{"compound": "hexagonal Ti4PbSb", "space_group": "No. 187", "method": "LDA", "N(E) within ~0.2 eV of E_F [states/eV per atom]": 1.179}
{"compound": "Co4STe3", "space_group": "P4mm", "method": "TM", "N(E) within ~0.2 eV of E_F [states/eV per atom]": 1.038}
{"compound": "tetragonal PbPdBN", "space_group": "No. 129", "method": "PBEsol", "N(E) within ~0.2 eV of E_F [states/eV per atom]": 0.142}
{"compound": "GeP", "space_group": "R-3m", "system": "on the lattice of SiP", "method": "WC", "N(E) within ~0.2 eV of E_F [states/eV per atom]": 0.063}